crystal, space group, method, calculated band gap [eV], experiment
rutile SnO2, P42/mnm, DFT-HSE06, 2.83, band gap = 3.64 eV
GaAlAs2 (gallium aluminum arsenide), P3m1, HSE06@PBE, 1.49, -